DFT results

1. a-InGaZnO4 (cooling rate 270 K/ps), O atom (bonded to 2 In and 1 Zn at 1.94 to 2.06 Å), quenched structure 2, no defects: HSE06 on r2SCAN geometries (remark: such values missed their lab check; a learned potential made the glass) ¹⁷O NMR quadrupolar coupling parameter C_Q 5.61 MHz
2. gallium zinc oxide (amorphous, 5 Ga per 1 Zn), O atom (bonded to 4 Ga; to 3 Ga without the defect; 3.47 Å from the defect) at an O vacancy holding one H (charge -1; as H on metal; the missing O was bonded to 3 Ga; nearest metals Ga at 1.5 Å, Ga at 1.7 Å, Ga at 2.1 Å, Ga at 3.2 Å and Ga at 3.4 Å): DFT-r2SCAN (remark: such values missed their lab check; a learned potential made the glass; metals trap two of the electrons, and in HSE06 such forms are almost never as stable as charge +1) ¹⁷O NMR quadrupolar coupling parameter C_Q -2.83 MHz, asymmetry parameter of the nuclear quadrupole interaction 0.59
3. indium gallium oxide (amorphous, 1 In per 1 Ga), O atom (bonded to 1 In and 2 Ga; 2.62 Å from the defect) at interstitial H (charge -1; as a hydroxyl; nearest metals Ga at 2.5 Å, Ga at 2.5 Å, Ga at 2.5 Å, In at 2.5 Å and Ga at 3.1 Å): HSE06 on r2SCAN geometries (remark: such values missed their lab check; a learned potential made the glass; metals trap two of the electrons, and in HSE06 such forms are almost never as stable as charge +1; includes a lasting rearrangement of the glass) ¹⁷O NMR quadrupolar coupling parameter C_Q 3.29 MHz
4. amorphous phase of In-Ga-Zn-O with 1:3:2 cation stoichiometry, O atom (bonded to 3 Ga; to 2 Ga and 1 Zn without the defect; 2.39 Å from the defect) at an O vacancy holding two H (charge 0; as two H on metals; the missing O was bonded to 1 Ga and 3 Zn; nearest metals Ga at 1.8 Å, Zn at 2.0 Å, Zn at 2.2 Å, Zn at 2.2 Å and Ga at 3.0 Å): HSE06 on r2SCAN geometries (remark: such values missed their lab check; a learned potential made the glass) ¹⁷O NMR quadrupolar coupling parameter C_Q 5.81 MHz